Computed values

compound  space group  case  functional  remark  net magnetization [μB/atom]
VNi2Te6  C2/m  -  HSE06+D3(BJ)  -  0.20
Na3CrH6  C2/m  -  r2SCAN  -  0.30
CrInTe4  P2/m  uniaxial [010] strain of -3%  HSE06  doubtful: it relaxed to a cell whose proportions differ from the given one's by over 8%  0.00
Cu2Cr3SbS8  R-3m  -  PBEsol  -  0.56